First-principles data

one-shot HSE06 on r2SCAN+rVV10 orbitals and geometries run on unsupported 6-cation-layer (100) slab cleaved from ferroelectric o-ZrO₂ (Pca21), polar axis c, 1×2 cell, bare, doped with 1 La for Zr and 1 interstitial H per 51 Å² cell, dopants in the second cation layer (remark: the same calculation in r2SCAN+rVV10 missed its lab check; includes a move of the H to the surface) finished: energy of segregation from the slab's innermost layers (negative when energetically favourable) = -1.077 eV per La
r2SCAN+rVV10//rev-vdW-DF2 run on reaction Ru(C2H5)Cp(CO)2* → Ru(C2H4)Cp(CO)2* + H* on Ru(0001) precovered with 3.8 NH per nm², simulation cell of 1.59 nm² in the surface plane (remark: the same calculation in rev-vdW-DF2 missed its lab check on clean surfaces' barriers) finished: Ea from the adsorbed reactant = 0.93 eV, apparent activation barrier, referenced to the gas-phase reactant = -1.83 eV, transition-state energy relative to that on the clean surface, both referenced to the gas phase = 0.77 eV
optB88-vdW//rev-vdW-DF2 run on the reaction HI* + O* → OH* + I* on Si-terminated tetragonal WSi2(112) (remark: the same calculation in rev-vdW-DF2 missed its lab check; the surface itself rearranges; the top lies below the separated reactants or products) finished: reaction barrier referenced to the separately adsorbed reactants = -0.01 eV
rev-vdW-DF2 run on hydrogen transfer from adsorbed CH₃NCH₂ to the Si-terminated (101̄1) surface of hexagonal MoSi₂ to form adsorbed CH₃NCH (remark: this method missed its lab check) finished: Ea from the adsorbed reactant = 0.94 eV, apparent activation barrier, referenced to the gas-phase reactant = -1.03 eV